Simulation summary

Q: What does DFT (r2SCAN) give for the (100) face of marcasite-type ruthenium dinitride (film 10.2 angstroms in thickness) (remark: doubtful: it includes the strain energy of another functional's geometry)?
A: The specific surface energy is 2.5 J m-2.

Q: What does DFT (r2SCAN) give for the (010) surface of Pb3SnSe4 [C2/m] (8.6 Å film)?
A: The specific surface energy is 0.3 J m-2.

Q: What does MACE-MPA-0 (machine-learned potential) give for the (001) surface of Ac2Cu2O5 [C2/m] (9.8 Å film)?
A: The specific surface energy is 1.3 J m-2.

Task: estimate the PBEsol+D3(BJ) result for the (11-20) face of CdInSbS [R3m, rhombohedral] (film 11.0 angstroms in thickness) (remark: doubtful: it includes the strain energy of another functional's geometry).
Answer: specific surface energy 0.6 J m-2

Q: What does DFT-PBEsol give for the (10-10) surface of CdHgS2 [R-3m] (7.1 Å film)?
A: The specific surface energy is 0.2 J m-2.

Q: What does DFT-PBEsol give for the (010) face of Co4PdNi [Amm2, orthorhombic] (film 3.8 angstroms in thickness)?
A: The specific surface energy is 2.6 J m-2.

Task: estimate the DFT (r2SCAN) result for the (100) face of Ag4Al3 [Immm, orthorhombic] (film 4.6 angstroms in thickness).
Answer: specific surface energy 1.1 J m-2

Q: What does BEEF-vdW give for the (10-10) face of HfTiGe [P-62m, hexagonal] (film 6.1 angstroms in thickness) (remark: doubtful: it includes the strain energy of another functional's geometry)?
A: The specific surface energy is 2.3 J m-2.

Q: What does hybrid DFT (HSE06) give for the (100) surface of Ti4CoCu3 [I4mm] (8.6 Å film) (remark: doubtful: it includes the strain energy of another functional's geometry)?
A: The specific surface energy is 1.9 J m-2.

Task: estimate the optB88-vdW result for the (100) face of ZrPd2Al5 [I4/mmm, tetragonal] (film 8.2 angstroms in thickness) (remark: doubtful: it includes the strain energy of another functional's geometry).
Answer: specific surface energy 1.7 J m-2

Q: What does DFT-PBEsol give for the (010) face of YHOSe [P2_1/m, monoclinic] (film 11.8 angstroms in thickness)?
A: The specific surface energy is 0.7 J m-2.

Task: estimate the DFT (LDA) result for the (110) face of tetragonal germanium phosphide [I4mm, tetragonal] (film 12.5 angstroms in thickness) (remark: doubtful: it includes the strain energy of another functional's geometry).
Answer: specific surface energy 0.7 J m-2

Task: estimate the PET-MAD-S 1.6 (machine-learned potential) result for the (010) face of Sc3BiS6 [P2_1/m, monoclinic] (film 5.6 angstroms in thickness).
Answer: specific surface energy 0.8 J m-2

Q: What does DFT-PBEsol give for the (110) surface of CaBi [P4/mmm] (13.1 Å film)?
A: The specific surface energy is 0.5 J m-2.

Q: What does HSE03 give for the (110) face of IrRh4Al5 [P4/mmm, tetragonal] (film 8.4 angstroms in thickness) (remark: doubtful: it includes the strain energy of another functional's geometry)?
A: The specific surface energy is 2.1 J m-2.

Task: estimate the DFT-PBEsol result for the (10-10) face of Hf2Ni4ZnIn [P-3m1, trigonal] (film 3.6 angstroms in thickness).
Answer: specific surface energy 2.5 J m-2

Task: estimate the r²SCAN+rVV10 result for the (100) face of Mg2SnSiP4 [I-4, tetragonal] (film 14.5 angstroms in thickness).
Answer: specific surface energy 1.2 J m-2

Task: estimate the r²SCAN+D3(BJ)-ATM result for the (11-20) face of In4N3As [P3m1, trigonal] (film 9.2 angstroms in thickness) (remark: doubtful: it includes the strain energy of another functional's geometry).
Answer: specific surface energy 0.8 J m-2

Q: What does EAM (force field) give for the (101) surface of FeAu4 [I4/mmm] (8.4 Å film)?
A: The specific surface energy is 1.3 J m-2.

Q: What does WC give for the (110) face of MgPtIn [I4mm, tetragonal] (film 14.7 angstroms in thickness) (remark: doubtful: it includes the strain energy of another functional's geometry)?
A: The specific surface energy is 0.8 J m-2.

Q: What does r²SCAN+rVV10 give for the (001) face of YHfSb [P4/nmm, tetragonal] (film 8.1 angstroms in thickness) (remark: doubtful: it includes the strain energy of another functional's geometry)?
A: The specific surface energy is 1.1 J m-2.

Q: What does DFT-PBEsol give for the (110) face of CoNi3 [P4/mmm, tetragonal] (film 5.2 angstroms in thickness)?
A: The specific surface energy is 2.8 J m-2.

Q: What does DFT-PBEsol give for the (11-20) face of BaHfAs2 [R-3m, rhombohedral] (film 4.0 angstroms in thickness)?
A: The specific surface energy is 0.6 J m-2.

Q: What does PET-OMat-S (machine-learned potential) give for the (100) surface of ZrCuSiP [P4/nmm] (5.3 Å film)?
A: The specific surface energy is 1.8 J m-2.